Calculated properties

RaMg₂(AsO₄)₂ in #148 was studied in Boltzmann equation in r2SCAN, where its r2SCAN BTE coherent share of κ_lat at 300 K equals 8.59 %, its highest-to-lowest directional ratio of lattice thermal conductivity κ_l at 300 K obtained by solving the BTE with r2SCAN force constants equals 2.46, its lowest principal lattice thermal conductivity at 300 K from the phonon Boltzmann equation with r2SCAN force constants equals 1.80 W m-1 K-1, its mean relative phonon linewidth at 300 K (BTE, r2SCAN) equals 1.90 % and its orientationally averaged κ_lat at 300 K from r2SCAN equals 3.56 W m-1 K-1. SrMg2Bi2 in P-3m1 was studied in Boltzmann equation in r2SCAN, where its r2SCAN BTE coherent share of κ_lat at 300 K equals 0.91 %, its highest-to-lowest directional ratio of lattice thermal conductivity κ_l at 300 K obtained by solving the BTE with r2SCAN force constants equals 1.07, its lowest principal lattice thermal conductivity at 300 K from the phonon Boltzmann equation with r2SCAN force constants equals 4.97 W m-1 K-1, its r2SCAN average phonon linewidth-to-frequency ratio at 300 K equals 0.9 % and its orientationally averaged κ_lat at 300 K from r2SCAN equals 5.2 W m-1 K-1. Within Boltzmann equation in r2SCAN, NdAlGe in I41md is found to have a r2SCAN BTE coherent share of κ_lat at 300 K of 0.79 % and a mean relative phonon linewidth at 300 K (BTE, r2SCAN) of 0.65 %. Ag2BeSiTe4 in I-4 was studied in Boltzmann equation in r2SCAN, where its r2SCAN BTE coherent share of κ_lat at 300 K equals 5.81 %, its highest-to-lowest directional ratio of lattice thermal conductivity κ_l at 300 K obtained by solving the BTE with r2SCAN force constants equals 1.17, its lowest principal lattice thermal conductivity at 300 K from the phonon Boltzmann equation with r2SCAN force constants equals 1.42 W m-1 K-1, its mean relative phonon linewidth at 300 K (BTE, r2SCAN) equals 2.76 % and its average lattice thermal conductivity at 300 K from the Boltzmann transport equation with r2SCAN equals 1.58 W m-1 K-1.